Computed values

Q: What does r2SCAN+rVV10//rev-vdW-DF2 give for the reaction CH2CHC* → CH2CC* + H* on Ir(211) (remark: the same calculation in rev-vdW-DF2 missed its lab check)?
A: The activation barrier from the adsorbed reactant is 0.38 eV.

Task: estimate the rev-vdW-DF2 result for Cl elimination from cyclo[CH(SiCl3)CHCHCHCH]* to give cyclo[CH(SiCl2)CHCHCHCH]* + Cl* on the Si-terminated (011) face of RhSi in the MnP structure (b < a < c) (remark: this method missed its lab check).
Answer: activation barrier from the adsorbed reactant 1.30 eV and energy of the transition state relative to the gas-phase reactant -0.43 eV

Task: estimate the rev-vdW-DF2 result for c-[C(CH3)(O)CHCHCHCH]* → CH3C(O)CHCHCHCH* on Ru(0001) (remark: this method missed its lab check).
Answer: activation barrier from the adsorbed reactant 0.62 eV

Q: What does optB88-vdW//rev-vdW-DF2 give for the decomposition of surface-bound CCO to surface-bound C2 and oxygen adatom on Cu(111) (remark: the same calculation in rev-vdW-DF2 missed its lab check)?
A: The activation barrier from the adsorbed reactant is 3.09 eV.

Task: estimate the rev-vdW-DF2 result for SiH2CH3* → CH3* + SiH2* on the Si-terminated (10-11) surface of hexagonal MoSi2 (remark: this method missed its lab check; the barrier may be far too high, as the path may not begin at the reactant's lowest pose).
Answer: activation barrier from the adsorbed reactant 0.82 eV

Q: What does RPBE//rev-vdW-DF2 give for SiF2I2* ⟶ SiFI2* + F* at the Ni-terminated (100) facet of δ-phase Ni2Si (lattice constants b < a < c) (remark: the path may rise further; only an estimate, as no saddle converged; further bonds break past the saddle)?
A: The activation barrier from the adsorbed reactant is 0.33 eV and the energy of the transition state relative to the gas-phase reactant is -0.12 eV.

Task: estimate the r2SCAN+rVV10//rev-vdW-DF2 result for AlH3* dissociation to AlH2* + H* on the IrAl(110) surface exposing both Al and Ir (remark: the same calculation in rev-vdW-DF2 missed its lab check; a bond is so stretched that an adsorbate may be little more than its pieces).
Answer: activation barrier from the adsorbed reactant 0.14 eV

Q: What does optB88-vdW//rev-vdW-DF2 give for the decomposition of surface-bound BH2Br to surface-bound BHBr and hydrogen adatom on Mo(321) (remark: the same calculation in rev-vdW-DF2 missed its lab check)?
A: The activation barrier from the adsorbed reactant is 0.63 eV and the energy of the transition state relative to the gas-phase reactant is -2.17 eV.

Q: What does r2SCAN+rVV10//rev-vdW-DF2 give for the reaction AlCl4* → AlCl3* + Cl* on Al/Co-terminated CoAl(110) (remark: the same calculation in rev-vdW-DF2 missed its lab check; a bond is so stretched that an adsorbate may be little more than its pieces; the barrier may be too low, as DFT didn't follow the whole path; the slab's lower magnetic state isn't used)?
A: The activation barrier from the adsorbed reactant is 0.24 eV.

Q: What does optB88-vdW//rev-vdW-DF2 give for c-[C(CH)CCHCHCH]* → CHCCHCHCHC* on Pt(111) (remark: the same calculation in rev-vdW-DF2 missed its lab check)?
A: The activation barrier from the adsorbed reactant is 1.01 eV.

Q: What does optB88-vdW//rev-vdW-DF2 give for AlCl2I* dissociation to AlCl2* + I* on the Al3Sc(111) surface exposing both Al and Sc (remark: the same calculation in rev-vdW-DF2 missed its lab check)?
A: The activation barrier from the adsorbed reactant is 0.10 eV and the energy of the transition state relative to the gas-phase reactant is -2.11 eV.

Q: What does optB88-vdW//rev-vdW-DF2 give for the breakup of surface-bound TiNI3 into surface-bound TiI3 and N fragments on (100)-oriented, N/Ti-terminated TiN (remark: the same calculation in rev-vdW-DF2 missed its lab check)?
A: The activation barrier from the adsorbed reactant is 3.09 eV.